DFT results

monoclinic ordered Pt2Ge0.5Si0.5 (C2/m), (100) face, t_film = 13.3 Å by LDA => work function φ 5.30 eV
orthorhombic NbTaHfC3 (Imm2), (010) face, t_film = 9.0 Å by r²SCAN => work function φ 3.38 eV
AgLi, slab model of the (001) surface, roughly 9 Å in thickness, outermost Ag sites occupied by Zn by GGA-PBE => work function φ 3.23 eV
orthorhombic Al4RuMo (Cmmm), (100) face, t_film = 4.5 Å by GGA-PBE => work function φ 4.39 eV
fcc Ti, (001) face, t_film = 12.3 Å by GGA-PBE => work function φ 4.03 eV [measured: Ti (hcp, P63/mmc): work function 4.33 eV]
orthorhombic AlMo3 (Immm), (010) face, t_film = 4.4 Å by r²SCAN+rVV10 => work function φ 4.83 eV
tetragonal Pb2Rh (I4/mcm), (101) face, t_film = 6.7 Å by GGA-PBE => work function φ 3.95 eV
hexagonal AlBaSi (P-6m2), (11-20) face, t_film = 4.3 Å by LDA => work function φ 3.19 eV
PdNiSi2 (Pmn21), (100) surface, 8.5 Å film by GGA-PBE => work function φ 4.70 eV
L12 PdFe3, (111) face, t_film = 6.5 Å by r²SCAN => work function φ 4.70 eV
rhombohedral CdPbTe2 (R-3m), (11-20) face, t_film = 6.7 Å by LDA => work function φ 4.78 eV
orthorhombic Al2Ni (Immm), (001) face, t_film = 8.0 Å by GGA-PBEsol => work function φ 4.19 eV
GaS, As substituting for S in a sheet, under +1.2% of biaxial strain in its plane, 25% As by TPSS (remark: doubtful) => work function φ 5.69 eV
rock salt CeTe, (001) face, t_film = 6.2 Å by GGA-PBEsol => work function φ 3.31 eV
Ni, (111) face, t_film = 5.9 Å by LDA => work function φ 5.49 eV [measured: work function 5.22 eV (fcc, single crystal, (111) face, thermionic emission)]
rhombohedral ordered In0.5Ga0.5Te (R-3m), (11-20) face, t_film = 6.3 Å by GGA-PBEsol => work function φ 4.40 eV
hexagonal ordered NiP0.5As0.5 (P-6m2), (11-20) face, t_film = 5.2 Å by r²SCAN => work function φ 5.04 eV
orthorhombic PdPtSi2 (Pmn21), (100) face, t_film = 8.8 Å by GGA-PBEsol => work function φ 4.93 eV
trigonal Al2Ti4CN (P-3m1), (10-10) face, t_film = 10.5 Å by GGA-PBEsol => work function φ 3.25 eV
TaZr2HfS8, two-dimensional (2D) nanosheet by GGA-PBEsol => work function φ 5.33 eV
orthorhombic PtPd5Ge3 (Amm2), (010) face, t_film = 11.5 Å by vdW-DF-cx => work function φ 4.61 eV
dhcp Co, (10-10) face, t_film = 8.6 Å by RPBE => work function φ 4.66 eV [measured: Co (phase not stated): work function 5 eV (typical literature value)]
Co3Se4, slab model of the (001) surface, roughly 11 Å in thickness, outermost Se sites occupied by Te by HSEsol (remark: doubtful: this k-mesh is coarse for a metal) => work function φ 4.82 eV
PtNiAl3 (P3m1), (11-20) surface, 6.2 Å film by r²SCAN => work function φ 4.73 eV
orthorhombic Zr2HfN3 (Immm), (010) face, t_film = 9.1 Å by GGA-PBE => work function φ 2.12 eV
ReHf2S3Se3, two-dimensional (2D) nanosheet by SCAN (remark: doubtful) => work function φ 5.71 eV
B20 MnSi (P213), (001) face, t_film = 6.7 Å by GGA-PBE => work function φ 4.28 eV
AuGa, (001) film, about 13 Å thick, with Al for the outermost Ga by RPBE => work function φ 4.07 eV
TaNbN (P4/nmm), (100) surface, 7.9 Å film by GGA-PBEsol => work function φ 3.72 eV
Al3Cu2, slab model of the (010) surface, roughly 9 Å in thickness, a {331} face of the cubic parent, outermost aluminum substituted with tin by GGA-PBEsol => work function φ 4.23 eV
gamma-ZrH, (101) face, t_film = 10.9 Å by GGA-PBEsol => work function φ 3.95 eV
simple cubic Ge, (111) face, t_film = 6.2 Å by GGA-PBE (remark: doubtful: this method may have relaxed the cell to another structure than the given one) => work function φ 4.35 eV [measured: Ge (Fd-3m): work function 4.8 eV (single crystal, (111) face, p-type)]